We ran r²SCAN on the (100) surface of Rb2VCl3F (Immm) (8.4 Å film) (remark: not the ground state) and found that its CBM depth below vacuum is 1.49 eV.
We ran HSE on a thin (11-20)-oriented layer of BiHgAs (roughly 8 Å in thickness, outermost Hg sites occupied by Zn) and found that its CBM depth below vacuum is 3.72 eV.